Calculated properties

1. TlCu3Al4O12 (Im-3, No. 204): r²SCAN shear modulus of elasticity 133 GPa, E 333 GPa
2. AgCdZnTe3 (C2/m, No. 12): r²SCAN+rVV10 volume 29.9 Å³/atom
3. MgZn3As3 (Imm2), (501) surface: r²SCAN surface formation energy 0.51 J/m²
4. K3AlO3 (C2/m, No. 12), (1 1 -1)-oriented surface: r²SCAN ionization potential 3.11 eV
5. RhTc2O6 (P-31m, No. 162): r²SCAN bulk modulus B 251 GPa
6. Na6Nb5SbF36 (P1, No. 1): optB86b-vdW ΔEf -3.08 eV/atom
7. Fe11O17 (C2/c, No. 15): r²SCAN+U volume 10.1 Å³/atom
8. MnAl7Nb7WO32 (Pm), (100) surface: r²SCAN surface formation energy 1.33 J/m²
9. YAl2 (Cmmm, No. 65): r²SCAN net spin moment 0.00 μB per atom
10. InAl2Sb3 (P-4m2, No. 115): r²SCAN+rVV10 bulk modulus B 54 GPa
11. NbAlSb (P4/nmm): r²SCAN+rVV10 ΔEf -0.27 eV/atom
12. A15 Mo3Al (Pm-3n), (321) surface: PBEsol surface formation energy 3.31 J/m²
13. Rb2Cr2O7 (C2/c, No. 15): r²SCAN net spin moment 0.00 μB per atom
14. Y3Co (Pnma, No. 62): r²SCAN ΔEf -0.03 eV/atom
15. KZr30Ge8N10Te4 (P2/m, No. 10): r²SCAN ρ 6.54 g/cm3, cohesive energy per atom 6.19 eV/atom, DOS(EF) 0.37 per eV per atom
16. CaPbMgI6 (P312, No. 149), ion: Mn2+: r²SCAN+U, scaled to measurement r2SCAN+U-derived photon energy of Mn(II) emission 1.92 eV